Computed values

r2SCAN predicts that In₂PdY₅ (space group Pbam, No. 55) has an Y 4d projected DOS at the Fermi level (states/eV per Y atom) of 0.86, a Pd 4d projected DOS at the Fermi level (states/eV per Pd atom) of 0.18, an In 5s projected DOS at the Fermi level (states/eV per In atom) of 0.015 and an In 5p projected DOS at the Fermi level (states/eV per In atom) of 0.33.

r2SCAN gives Al₉Pt₂Ca (space group I4₁/amd, No. 141) a formation energy from the elements of -0.54 eV per atom.